Simulation summary

Calculations on 1T-PtSe2 in P-3m1 with r²SCAN+D3(BJ) yield a density of electronic states g(E) within roughly 0.2 eV on either side of the Fermi level of 0.139 states/eV per atom and a ⟨v_F⟩ of 3.427 10⁵ m/s.

With r²SCAN+rVV10, we obtain for trigonal W2MoGeC4 in P3m1 a density of electronic states g(E) within roughly 0.2 eV on either side of the Fermi level of 0.477 states/eV per atom.

With BEEF-vdW, we obtain for CaCo2Si2 in I4/mmm (+3% uniaxial strain along [110], other dimensions held) a density of electronic states g(E) within roughly 0.2 eV on either side of the Fermi level of 0.536 states/eV per atom, a strain-induced change in total energy of 9.538 meV per atom and a uniaxial tensile stress (negative in compression) of 6.364 GPa.

With OFR2, we obtain for tetragonal Al8Si in I4/mmm a density of electronic states g(E) within roughly 0.2 eV on either side of the Fermi level of 0.404 states/eV per atom.

With vdW-DF3-opt1, we obtain for 9R copper a density of electronic states g(E) within roughly 0.2 eV on either side of the Fermi level of 0.299 states/eV per atom and a ⟨v_F⟩ of 10.30 10⁵ m/s.

Calculations on RuTiAl in I4mm (+4.5% shear strain between [110] and [001]) with PBEsol+SOC yield a density of electronic states g(E) within roughly 0.2 eV on either side of the Fermi level of 0.969 states/eV per atom, a largest local spin magnetic moment μ_spin of 0.418 μB and a maximum magnitude of the site-projected orbital moment of 0.004 μB.

With vdW-DF-cx, we obtain for tetragonal YPdAl5 in P4/mmm a density of electronic states g(E) within roughly 0.2 eV on either side of the Fermi level of 0.312 states/eV per atom.

With PBEsol, we obtain for cubic TiCo4Pt in F-43m a density of electronic states g(E) within roughly 0.2 eV on either side of the Fermi level of 1.497 states/eV per atom, a DOS spin polarization near E_F of -70.88 %, a modulus of rigidity (Hill average) of 89.13 GPa, an E_VRH of 236.7 GPa, a single-crystal elastic constant C11 of 339.3 GPa and a single-crystal elastic constant C12 of 173.6 GPa.

Calculations on orthorhombic Zr2ZnAl in Cmmm with MS-PBEl yield a density of electronic states g(E) within roughly 0.2 eV on either side of the Fermi level of 0.696 states/eV per atom and a ⟨v_F⟩ of 3.454 10⁵ m/s.

With r²SCAN+SOC, we obtain for cubic Mn7Pd in Im-3m a density of electronic states g(E) within roughly 0.2 eV on either side of the Fermi level of 0.596 states/eV per atom, a largest local spin magnetic moment μ_spin of 3.920 μB and a maximum magnitude of the site-projected orbital moment of 0.034 μB.

With PBEsol, we obtain for hexagonal RhNiP in P-62m a density of electronic states g(E) within roughly 0.2 eV on either side of the Fermi level of 0.476 states/eV per atom.

With WC, we obtain for cubic MgScCu4 in F-43m (+1% uniaxial strain parallel to [111]) a density of electronic states g(E) within roughly 0.2 eV on either side of the Fermi level of 0.530 states/eV per atom.